{"formula": "Na2Li3RuO4", "sg": "C2", "xc": "PBEsol+SOC", "net moment [μB per atom]": 0.30}
{"formula": "Pt2Co3Rh5Ni6", "sg": "Fmm2", "xc": "PBEsol", "net moment [μB per atom]": 0.73}
{"formula": "Mn2Zn5", "sg": "C2/c", "xc": "r2SCAN", "remark": "not the ground state", "net moment [μB per atom]": 1.08}
{"formula": "Ta5Mn4Fe", "sg": "P4/mmm", "xc": "HISS", "net moment [μB per atom]": 0.10}
{"formula": "Co3Zn", "sg": "R-3m", "case": "(11-20) surface, 3.8 Å film", "xc": "HISS", "remark": "doubtful: the cells may be in different spin or electronic states, so their differences needn't come from the stated change", "net moment [μB per atom]": 1.42}
{"formula": "La3MnInS7", "sg": "P63", "xc": "B1WC", "remark": "not the ground state", "net moment [μB per atom]": 0.42}
{"formula": "CaNi2O5", "sg": "Pmmn", "xc": "vdW-DF2", "net moment [μB per atom]": 0.25}
{"formula": "Co2ZnAl3", "sg": "P4/mmm", "xc": "r2SCAN", "net moment [μB per atom]": 0.20}
{"formula": "double perovskite Sc2MnNiO6", "case": "(010) surface, film thickness 8.0 Å", "xc": "HISS", "remark": "not the ground state", "net moment [μB per atom]": 0.50}
{"formula": "MnNiCu2", "sg": "I-4m2", "case": "(100) surface, film thickness 5.4 Å", "xc": "PBEsol", "net moment [μB per atom]": 1.12}
{"formula": "V2MoWO10", "sg": "P-4", "xc": "BEEF-vdW", "net moment [μB per atom]": 0.14}
{"formula": "VSb3Se8", "sg": "R-3m", "case": "ultrathin sheet, number of layers: 1", "xc": "HSE06+D3(BJ)", "net moment [μB per atom]": 0.17}
{"formula": "Mg4Ce2PtCu", "sg": "Amm2", "xc": "PBEsol+SOC", "net moment [μB per atom]": 0.18}
{"formula": "RhNi5Cu6", "sg": "P2/m", "case": "(001) surface, film thickness 12.3 Å", "xc": "r2SCAN", "net moment [μB per atom]": 0.28}
{"formula": "Np2Se5", "sg": "P42/nmc", "case": "(001) surface, film thickness 15.5 Å", "xc": "r2SCAN", "remark": "doubtful: the k-mesh, or the interpolation on it, may be too coarse", "net moment [μB per atom]": 0.97}
{"formula": "La2CoPtGe4", "sg": "Amm2", "case": "(110) surface, film thickness 7.6 Å", "xc": "PBEsol", "net moment [μB per atom]": 0.04}